DFT results

We ran r2SCAN+D3(BJ) on Hf$_{3}$S$_{3}$Se$_{7}$Ta$_{2}$ (space group P3m1, #156) and found that its lattice constant a is 3.610 Å and its lattice constant c is 30.60 Å.
When GaHfRu (space group P$\bar{6}$2m, #189) is calculated with SevenNet-l3i5 (machine-learned potential), the volume is 16 Å³ per atom.
When Cu$_{4}$Ru$_{4}$V (space group I4/mmm, #139) is calculated with MACE-MPA-0 (machine-learned potential), the bulk modulus is 201 GPa.
We ran PET-OMAD-S (machine-learned potential) on a neutral vacant gallium site in Ba$_{2}$GaPdRh (space group P4/nmm, #129) (relative to the pure elements, supercell of 30 atoms) and found that its defect formation energy is 2.1 eV.
We ran r2SCAN on the (001) surface of InNbO4 (space group P2/c) (7.7 Å film) and found that its electron affinity is 3.7 eV.
We ran HSE06 on a (110) slab of K$_{3}$NbO$_{2}$S$_{2}$ (space group Fmm2, #42) (13.7 Å thick film) and found that its mean distance to the nearest neighbour is 2.282 Å, its distance between the film's outermost nuclei is 12.55 Å and its shortest distance between two atoms is 1.776 Å.
We ran r2SCAN-L on Lu substituting for Sc (10-fold site) in Sc3Pd2 (space group R-3) (1 in 18) (remark: doubtful: it includes the strain energy of another functional's geometry) and found that its substitution energy is 0.0 eV.
We ran HISS on a (100) slab of CdCl$_{4}$K$_{2}$ (space group C2/m, #12) (5.7 Å thick film) and found that its computed smallest direct gap is 5.721 eV.
When neutral antisite copper on the uranium sublattice in Cu$_{5}$U (space group F$\bar{4}$3m, #216) (24 atoms/cell) is calculated with AM05, the density of states within about 0.4 eV of the Fermi level is 1.261 states/eV per atom, the spin polarisation near the Fermi level is 57.73 % and the largest spin moment on one atom is 1.574 μB.
We ran LDA on a (111) slab of L12 Pd$_{3}$V (11.1 Å thick film) (remark: doubtful: it includes the strain energy of another functional's geometry) and found that its surface energy is 2.2 J/m².
When a neutral vacant aluminum site (next to 4 As) in AlAsInP (space group Pmm2, #25) (relative to the pure elements, supercell of 32 atoms) is calculated with vdW-DF2 (remark: doubtful), the defect formation energy is 3.7 eV.
We ran HSE06 on Cs substituting for K (site 1 of 2) in K4Cu2PSb (space group Amm2) (1 in 16) and found that its computed widest gap near the Fermi level is 1.746 eV and its computed gap between filled and empty levels is 1.746 eV.
We ran PET-MAD-S 1.6 (machine-learned potential) on Cu$_{2}$In$_{2}$MgS$_{5}$ (space group Cm, #8) and found that its shear modulus (Hill average) is 22.90 GPa, its Young's modulus (Hill average) is 61.63 GPa, its Poisson's ratio (Hill average) is 0.346, its longitudinal speed of sound in a polycrystal is 4.822 km/s, its transverse speed of sound in a polycrystal is 2.342 km/s and its elastic Debye temperature is 281.6 K.
We ran PBEsol on CoPtCu3 (space group Cm) and found that its longitudinal speed of sound in a polycrystal is 5.050 km/s, its transverse speed of sound in a polycrystal is 2.585 km/s and its elastic Debye temperature is 374.8 K.
We ran PET-OMat-S (machine-learned potential) on C$_{4}$HfTa$_{2}$W (space group Cm, #8) and found that its elastic Debye temperature is 523.2 K.
We ran optB88-vdW on a two-dimensional structure of CNb$_{2}$STe (space group P3m1, #156) (layer number N = 1) (remark: doubtful: it includes the strain energy of another functional's geometry) and found that its energy of formation is -0.7 eV per atom.
We ran G0W0+BSE on a two-dimensional structure of FIPb (space group P4/nmm, #129) (layer number N = 1) and found that its binding energy of the lowest direct exciton is 0.741 eV and its energy of the lowest bright exciton is 3.822 eV.
We ran r2SCAN on a (10$\bar{1}$0) slab of FeNb$_{2}$V$_{3}$ (space group P6$_{3}$/mmc, #194) (8.6 Å thick film) and found that its work function is 4.2 eV.
When Zr2TiNb2N5 (space group I4mm) is calculated with r2SCAN, the density of states within about 0.4 eV of the Fermi level is 0.402 states/eV per atom.
When a (11$\bar{2}$0) slab of InNaSe$_{2}$ (space group R$\bar{3}$m, #166) (9.9 Å thick film) is calculated with PBE0@PBE, the ionization potential is 5.9 eV.
When Cr$_{3}$RuV$_{4}$ (space group Pmmm, #47) is calculated with PBEsol, the lattice constant a is 2.899 Å, the lattice constant b is 4.130 Å, the lattice constant c is 8.172 Å, the density is 7.820 g/cm³, the mean distance to the nearest neighbour is 2.487 Å and the mean distance from V to its 8 nearest neighbours is 2.514 Å.
When AlGa$_{3}$N$_{3}$P (space group Pm, #6) is calculated with SevenNet-l3i5 (machine-learned potential), the bulk modulus is 119 GPa.
We ran WC on a film, in (110) orientation, of Co$_{2}$Fe$_{3}$Mn$_{2}$ (thickness t ≈ 11 Å (ordered-cell indices), Pt substitution at the outermost Co sites) and found that its density of states within about 0.2 eV of the Fermi level is 1.274 states/eV per atom, its spin polarisation near the Fermi level is 1.31 % and its largest spin moment on one atom is 2.671 μB.
We ran HSE06 on a (110) slab of Hf$_{2}$VZn (space group P4/mmm, #123) (11.6 Å thick film) and found that its computed band gap is 0.0 eV.
We ran MACE-MPA-0 (machine-learned potential) on InPd$_{4}$Sr (space group F$\bar{4}$3m, #216) and found that its bulk modulus is 89 GPa.
We ran PBEsol on the (10-10) surface of Mg2Ni3As (space group P63/mmc) (12.9 Å film) and found that its density of states within about 0.2 eV of the Fermi level is 0.605 states/eV per atom.
We ran LDA on aluminum substituting for platinum in PtS$_{3}$SeSn (space group C2/m, #12) (on 1 of 8 sublattice sites) (remark: doubtful: it includes the strain energy of another functional's geometry) and found that its substitution energy is -0.8 eV.
We ran LDA on CdHg3Se2Te2 (space group R3m) (remark: doubtful: it includes the strain energy of another functional's geometry) and found that its energy of formation is -0.2 eV per atom.
When antimony substituting for tellurium (site 3 of 3) in Mo$_{2}$S$_{5}$Te$_{3}$V$_{2}$ (space group Cm, #8) (on 1 of 6 sublattice sites) is calculated with HSE06+D3(BJ) (remark: doubtful: the cell isn't fully relaxed), the density of states within about 0.4 eV of the Fermi level is 0.277 states/eV per atom.
When Al$_{8}$As$_{3}$PSb$_{4}$ (space group R$\bar{3}$m, #166) is calculated with LAK (remark: doubtful: it includes the strain energy of another functional's geometry), the energy of mixing from Al2AsSb and Al2PSb in the R-3m structure is 3.604 meV/atom.
When a two-dimensional structure of Bi$_{2}$InTe$_{4}$ (space group R$\bar{3}$m, #166) (layer number N = 1) is calculated with LDA, the work function is 4.9 eV.
When AlAs$_{8}$Bi$_{2}$Ga$_{5}$In$_{4}$ (space group C2, #5) is calculated with PET-OMat-S (machine-learned potential), the shear modulus (Hill average) is 27.32 GPa, the Young's modulus (Hill average) is 68.98 GPa, the highest zone-centre vibration of the computed cell is 305.1 cm⁻¹, the energy of mixing from In2Al3As4Bi and In2Ga3As4Bi in the I-4m2 structure is 4.010 meV/atom, the Poisson's ratio (Hill average) is 0.263 and the longitudinal speed of sound in a polycrystal is 3.928 km/s.